Simulation summary

Compound & Symmetry & Case & Functional & Remark & Result \\
\hline
tetragonal AgAl₃As₂Te₂ & P4̄m2 & Ag vacancy (Vac_Ag) diffusion, ion charge: 1, path: the easiest & HSE06 on a learned potential's paths & - & migration barrier 0.42 eV \\
tetragonal AgMg₂InTe₄ & I4̄2m & vacant Ag site (Vac_Ag) & r²SCAN+rVV10 with HSE06 band edges & further charges may be stable & zero phonon line (electron capture at charge 0) 1.82 eV; relaxation energy (electron capture at charge 0) 0.31 eV; mean phonon energy (electron capture at charge 0) 19 meV; lower bound on the Huang Rhys factor (electron capture at charge 0) 16.7; classical barrier to nonradiative capture (electron capture at charge 0) 1.84 eV; emission peak if radiative (electron capture at charge 0) 1.51 eV \\
orthorhombic bismuth niobate & Cmc2₁ & (110) face, terminated by O over Bi, O and O & r2SCAN & - & outer atoms move out from slab middle (O) -0.17 Å \\
tetragonal tribarium silicate & I4/mcm & vacant Si site (Vac_Si) & r²SCAN with HSE06 band edges & further charges may be stable & transition level above valence band (+2/+1) 0.57 eV; transition level below conduction band (+2/+1) 4.45 eV; transition level above valence band (+1/0) 1.30 eV; transition level below conduction band (+1/0) 3.71 eV; transition level above valence band (0/-2) 1.50 eV; transition level below conduction band (0/-2) 3.51 eV \\
monoclinic Nb₂SiTe₄ & P2₁/c & (001) face, terminated by 2 Te over Nb₂Si, from the bulk band edges & HSE06 & - & electron affinity 4.18 eV \\
orthorhombic Ba₃Al₂F₁₂ & Pnnm & interstitial Al (Alᵢ) & r²SCAN with HSE06 band edges & - & transition level above valence band (0/-1) 7.75 eV; transition level below conduction band (0/-1) 1.46 eV; transition level above valence band (-1/-3) 8.00 eV; transition level below conduction band (-1/-3) 1.21 eV \\
BaIrP & P213 & (100) surface, ending in P over Ba & r2SCAN & - & tensile surface stress averaged over directions 0.5 N/m \\
monoclinic potassium selenate tellurate & C2/c & (111̄) face, terminated by KO (out of KO₂) over O (out of OSe), Se (out of OSe), O, H, O (out of KO₂) and 2 H & r2SCAN & - & filled surface states above valence top 0.80 eV; tensile surface stress averaged over directions 0.3 N/m \\